[r2SCAN+rVV10] Hg2WO4 (C2/c): heat of formation = -1.51 eV atom⁻¹; vs expt.: Hg2WO4 (phase not stated): formation enthalpy -958 kJ/mol (298 K)
[r²SCAN] K2Ge(OH)6 (R-3, #148): heat of formation = -1.44 eV atom⁻¹
[r2SCAN+rVV10] Ag2PbZnS4 (I-4, #82): heat of formation = -0.35 eV atom⁻¹
[HSE06] NaCaInSb2 (Cmc21, #36): heat of formation = -0.65 eV atom⁻¹
[r2SCAN+rVV10] LiTl2ScCl6 (Fm-3m, #225): heat of formation = -1.95 eV atom⁻¹
[r2SCAN+rVV10] InSbSe (P-3m1, #164): heat of formation = -0.41 eV atom⁻¹
[r²SCAN] LiLuMgN2 (P3m1, #156): heat of formation = -1.27 eV atom⁻¹
[r²SCAN] Na2BeSiO4 (I-4, #82): heat of formation = -2.67 eV atom⁻¹
[r²SCAN] TaIr2Zn (I4/mmm, #139): heat of formation = -0.64 eV atom⁻¹
[r²SCAN] LiTlO2 (I41/amd, #141): heat of formation = -1.24 eV atom⁻¹
[r²SCAN] LaTl2 (P6/mmm, #191): heat of formation = -0.40 eV atom⁻¹
[r2SCAN+rVV10] TlInSnTe4 (I222, #23): heat of formation = -0.32 eV atom⁻¹
[r²SCAN] InTiTaO6 (P42, #77): heat of formation = -2.82 eV atom⁻¹
[r²SCAN] Sr2MgGe2 (P4/mbm, #127): heat of formation = -0.54 eV atom⁻¹
[r2SCAN+rVV10] GaPSeS3 (P1, #1): heat of formation = -0.47 eV atom⁻¹
[r²SCAN] Hf3O (P63/mmc, #194): heat of formation = -1.32 eV atom⁻¹